{"compound": "ZrSiO4", "space_group": "I41/amd", "system": "F on O's site next to a vacancy of Zr, charge 0, spin 1/2, about C1 symmetry, nucleus: Zr with 8 O at 2.13 to 2.28 Å, 4.16 Å from the atom with the most spin", "method": "DFT-HSE06", "remark": "this charge is never the stable one; the isotropic part is numerically unsure by about 3 MHz; the isotropic part lacks core polarization", "smallest-magnitude principal value of the ⁹¹Zr hyperfine tensor [MHz]": 0.59, "intermediate-magnitude principal value of the ⁹¹Zr hyperfine tensor [MHz]": 0.88, "⁹¹Zr hyperfine interaction tensor eigenvalue of greatest magnitude [MHz]": 1.15}